Calculated properties

Within r²SCAN, orthorhombic YCo2P2 (Fmmm) is found to have an electronic DOS in a window of about ±0.4 eV centered on the Fermi energy of 0.339 states/eV per atom, an electron spin polarization in an energy window around E_F of 3.46 % and a maximum spin magnetic moment on a single atom of 0.850 μ_B. Within revTPSS, HfZrNi2 (Amm2) is found to have a calculated band gap E_g of 0.00 eV. rhombohedral LaCoH6 (R-3m) ((0001) in-plane biaxial strain of -1.5%) was studied in r²SCAN (remark: without LO-TO splitting), where its highest-frequency Γ mode without LO–TO splitting equals 1989 cm⁻¹. Within PBEsol on HSE06 bands + spin-orbit coupling, tetragonal Mg2ZnO3 (I4/mmm) (-1.6% strain applied along the [001] axis) is found to have a μ_n (directional avg., T = 300 K) of 261.1 cm² V⁻¹ s⁻¹, a longitudinal electron mobility (parallel to stress, 300 K) of 254.8 cm² V⁻¹ s⁻¹ and a μ_n (⊥ stress, avg., 300 K) of 264.2 cm² V⁻¹ s⁻¹. tetragonal CdZn2S3 (I-4m2) was studied in Stillinger-Weber (force field), where its elastic stiffness coefficient c44 equals 27.57 GPa, its Hill-averaged Poisson ratio equals 0.326, its longitudinal sound velocity v_l (polycrystalline) equals 5.116 km/s, its polycrystalline transverse sound velocity equals 2.600 km/s and its Debye temperature derived from elastic moduli equals 312.8 K. orthorhombic NaLiO (Cmmm) was studied in HSE, where its volume per atom equals 12.5 Å³ per atom. Within r²SCAN, orthorhombic InAlBP3 (Pmn2_1) is found to have a hole eff. mass (directional harmonic avg.) of 0.277 m0. Within GGA-PBEsol, rhombohedral CaYB2O6 (R-3) (lattice parameters set to BaYB2O6 values) (remark: doubtful: the average over energy may be far from the value at the Fermi level itself, and can even change the other way) is found to have an electronic DOS in a window of about ±0.2 eV centered on the Fermi energy of 0.789 states/eV per atom.